With r2SCAN meta-GGA, we obtain for rhenium manganese boride (ReMn2B) (space group Cmcm, #63) a formation energy of -0.25 eV/atom. With r2SCAN meta-GGA, we obtain for titanium molybdenum boride (TiMoB2) (space group Pmc2_1, #26) a formation energy of -0.85 eV/atom. Calculations on CaSbS2I (space group C2/m, #12) with r2SCAN+rVV10 yield a formation energy of -1.20 eV/atom. Calculations on LaMgNi4 (space group F-43m) with BEEF-vdW yield a formation energy of -0.32 eV/atom. With r2SCAN+rVV10, we obtain for Cd4OS3 (space group Pmn2_1, #31) a formation energy of -0.87 eV/atom. With HSE06 hybrid DFT, we obtain for Sc2IrO6 (space group P321) a formation energy of -2.27 eV/atom. With r2SCAN+rVV10, we obtain for barium cadmium phosphide (BaCd2P2) (space group P-3m1, #164) a formation energy of -0.76 eV/atom. Calculations on silver zinc gallium sulfide (AgZn2GaS4) (space group I-42m, #121) with r2SCAN+rVV10 yield a formation energy of -0.79 eV/atom. Calculations on sodium vanadium oxide (Na4VO4) (space group P-1, #2) with r2SCAN meta-GGA yield a formation energy of -2.07 eV/atom. Calculations on magnesium zinc vanadium oxide (MgZn3V4O14) (space group P1, #1) (no spin) with r2SCAN+U+rVV10 yield a formation energy of -2.25 eV/atom. Calculations on Dy3Ni2Ga3 (space group Cmcm) with r2SCAN meta-GGA yield a formation energy of -0.67 eV/atom. With r2SCAN meta-GGA, we obtain for strontium gallium iridium oxide (Sr2GaIrO6) (space group C2/m, #12) a formation energy of -2.14 eV/atom.